Computed values

Task: estimate the MS-PBEl result for FeNi6 [Immm, orthorhombic].
Answer: density of states within about 0.4 eV of the Fermi energy 0.900 states/eV per atom, spin polarization near the Fermi level -66.33 % and highest spin moment of any atom 2.862 μ_B

Task: estimate the DFT-PBEsol result for CaNbRh [P4/nmm].
Answer: density of states within about 0.4 eV of the Fermi energy 0.741 states/eV per atom

Task: estimate the DFT-HSE06 result for a (110) film of CuGaTe2 (about 8 Å thick, with Se for the outermost Te).
Answer: electron affinity (EA) 3.72 eV

Q: What does HISS give for CuMg6Zn(100) surface [I4/mmm, tetragonal] (d_slab = 6.6 Å)?
A: The WF is 3.78 eV.

Q: What does DFT-PBEsol give for a neutral vacancy on the Ca sublattice in CaS2Sc [R-3m, rhombohedral] (supercell size: 28 atoms, reference: pure elements)?
A: The defect formation enthalpy ΔHf is 1.95 eV.

Task: estimate the MEAM (force field) result for Ag2Cu5 [I4/mmm, tetragonal] (remark: doubtful: it relaxed to a cell whose proportions differ from the given one's by over 8%).
Answer: volume 13.2 Å3/atom

Task: estimate the DFT-HSE06 result for ordered ZnSe0.6Te0.4(11-20) surface [R3m, rhombohedral] (d_slab = 4.1 Å).
Answer: computed Eg^dir 3.309 eV

Task: estimate the PET-OMAD-S (machine-learned potential) result for CdCsCuSe2 [Cmme, orthorhombic].
Answer: compression modulus 20 GPa

Q: What does DFT-PBEsol give for Hf3CoGe2 [Pnma] (remark: without LO-TO splitting)?
A: The highest-frequency Γ mode without LO–TO splitting is 301 cm-1.

Task: estimate the DFT-HSE06 result for CdCs2K2P2(11-20) surface [R-3m, rhombohedral] (d_slab = 5.8 Å).
Answer: electron affinity (EA) 1.30 eV

Task: estimate the DFT-r2SCAN result for the (010) surface of ZrTiSiGe [Pm] (16.6 Å film).
Answer: ⟨dNN⟩ 2.561 Å, film thickness t from the outermost nuclear positions 15.14 Å and smallest interatomic separation 2.450 Å

Task: estimate the r²SCAN+SOC result for Hf on the Cd site in As4Cd2Ge [Pnma, orthorhombic] (sublattice concentration 1/8) (remark: doubtful: it includes the strain energy of another functional's geometry).
Answer: energy of substitution 0.23 eV